Simulation summary

Crystal	Space group	Functional	Electric field gradient Vzz at Tl [×10²¹ V/m²]	EFG asymmetry parameter η at the Tl site	Electric field gradient Vzz at Ga [×10²¹ V/m²]	EFG asymmetry parameter η at the Ga site	Ga quadrupolar coupling constant CQ (absolute value) [MHz]	Frequency of the uppermost Ga NQR line [MHz]
trigonal TlGaPaCl₆	P-31c, No. 163	r2SCAN+rVV10	3.91	0.00	0.74	0.00	3.06	1.53